## Cu replacing Si at the (011) twin boundary in NiSi with the MnP structure, on a Si site at a distance of 2.0 Å from the grain boundary plane, 1 solute atom per 0.66 nm² of boundary
r2SCAN results
remark: not checked against measurements
segregation energy relative to a substitutional site in bulk NiSi (negative = favorable segregation): 0.10 eV

## hydroxylated (101) face of α-cristobalite (SiO$_2$) bearing 4.9 Q³ silanols per nm², etch step (*O)3Si(CF3) + HCl(g) → (*O)3SiCl + CHF3(g) (HCl replacing CF3), supercell cross-section 1.63 nm²
HSE06-D3(BJ)//r2SCAN+rVV10 results
computed band gap of the thin slab before the reaction step, including surface states: 7.87 eV
pre-reaction highest occupied energy level of the slab with respect to vacuum: -9.34 eV
position of the slab's lowest empty level prior to reaction, with the vacuum level set to zero: -1.47 eV
computed transition-state bandgap of the thin slab with surface states: 5.04 eV
computed E$_g$ (thin slab with surface states, after the step, any gaseous product desorbed): 7.71 eV
top of the slab's occupied states relative to vacuum at the end of the step, with any evolved gas removed: -9.15 eV

## OH⁻-mediated Si–N bond breaking in the Si(NH$_2$)(OH)$_2$-NHSiH$_3$ cluster model of silicon nitride in water, associative pathway, 3 additional explicit waters, etchant concentration 1 mol/L
ωB97M-V/C-PCM//B3LYP-D4 results
remark: this method missed its lab check; the change with temperature is unreliable; probably overstates the barrier, as another protonated group would leave first; ωB97M-V's Si-N barriers are far below those from measured etch rates
log₁₀(k$_{TST}$/s⁻¹) per bond (80 °C, [etchant] = 1 M): 3.6

## 4H-SiC (P63mc), Ge on Si's site next to interstitial H, 4H polytype, charge 0, spin 1/2, on the quasi-cubic site of Si, about Cs symmetry, nucleus: Ge with 4 C at 1.95 to 1.96 Å, part of the defect, 2.5 Å from the atom with the most spin
r2SCAN on HSE06 geometries results
remark: this charge is never the stable one
⁷³Ge quadrupolar coupling constant: -2.13 MHz
net spin within the atom's Voronoi cell: 0.003 electrons